tetragonal MgSc2Fe (110) (P4/mmm) (11.0-Å-thick slab) was studied in HSEsol, where its work function equals 3.5 eV.
The (110) surface of Hf4CN3 (P4/mmm) (4.5 Å film) was studied in HSE06, where its work function equals 2.9 eV.
rhombohedral Ru2CoNi2Al3 (11-20) (R3m) (8.2-Å-thick slab) was studied in r2SCAN+rVV10, where its work function equals 4.9 eV.
Within r2SCAN, orthorhombic NiAl2 (100) (Immm) (6.2-Å-thick slab) (remark: doubtful) is found to have a work function of 4.6 eV.